Simulation summary

Formula, Space group, Theory, Result
CsLi2Br3, P-4m2, LDA, single-crystal elastic constant C13 19.91 GPa; single-crystal elastic constant C33 29.13 GPa; single-crystal elastic constant C44 12.92 GPa; ν (Hill average) 0.319; polycrystalline P-wave velocity 3.024 km s⁻¹; transverse elastic wave velocity in the polycrystal 1.560 km s⁻¹
OsIn3, P42/mnm, BEEF-vdW, single-crystal elastic constant C13 61.80 GPa; single-crystal elastic constant C33 115.7 GPa; single-crystal elastic constant C44 62.13 GPa; ν (Hill average) 0.254; polycrystalline P-wave velocity 4.063 km s⁻¹; transverse elastic wave velocity in the polycrystal 2.335 km s⁻¹
CdSc2O4, P-42m, r²SCAN, single-crystal elastic constant C13 65.58 GPa; single-crystal elastic constant C33 89.69 GPa; single-crystal elastic constant C44 28.94 GPa; ν (Hill average) 0.369
ZrPd2In, P4/mmm, HSE06, single-crystal elastic constant C13 86.08 GPa; single-crystal elastic constant C33 166.6 GPa; single-crystal elastic constant C44 27.97 GPa; ν (Hill average) 0.360; polycrystalline P-wave velocity 4.228 km s⁻¹; transverse elastic wave velocity in the polycrystal 1.977 km s⁻¹
Co6NiGe4, P3m1, PBEsol, single-crystal elastic constant C13 105.9 GPa; single-crystal elastic constant C33 301.7 GPa; single-crystal elastic constant C44 57.34 GPa; maximum site-projected spin moment 1.041 μB; ν (Hill average) 0.344; polycrystalline P-wave velocity 5.628 km s⁻¹
SrGeS2, P4/mmm, LDA, single-crystal elastic constant C13 17.01 GPa; single-crystal elastic constant C33 158.5 GPa; single-crystal elastic constant C44 19.46 GPa; ν (Hill average) 0.261; polycrystalline P-wave velocity 5.237 km s⁻¹; transverse elastic wave velocity in the polycrystal 2.980 km s⁻¹
ordered Cd0.75Zn0.25Se, R3m, HSE06, single-crystal elastic constant C13 35.46 GPa; single-crystal elastic constant C33 91.73 GPa; single-crystal elastic constant C44 15.92 GPa; ν (Hill average) 0.343; polycrystalline P-wave velocity 3.761 km s⁻¹; transverse elastic wave velocity in the polycrystal 1.839 km s⁻¹
ordered Ga0.2Al0.8Sb0.4As0.6, I-4m2, PBEsol, "single-crystal elastic constant C13 47.71 GPa; single-crystal elastic constant C33 91.89 GPa; single-crystal elastic constant C44 44.07 GPa; ν (Hill average) 0.269; hardness (Vickers, empirical estimate) 5.254 GPa; polycrystalline P-wave velocity 5.085 km s⁻¹"